According to RPBE, a single Mn atom adsorbed on Cu(100) at a biaxial strain of −3% (remark: the same calculation in r2SCAN+rVV10 missed its lab check on metal adatoms) has an Ead, free-atom reference (negative for exothermic adsorption) of -2.179 eV.